DFT results

Compound  Symmetry  Theory  Calculated electronic band gap [eV]
TaPd6Cu5  No. 65  DFT (PBEsol)  0.00